[DD-RSH-CAM] InAlP2 (P-4m2), interstitial Ti: nearest-neighbour Ti–P distance, charge state +3 = 2.41 Å, nearest-neighbour Ti–P distance, charge state +2 = 2.43 Å, nearest-neighbour Ti–Al distance, charge state +1 = 2.63 Å